Calculated properties

Within DFT (r2SCAN), NbVW2 (space group Immm) is found to have a net magnetic moment of 0.0 μB per atom.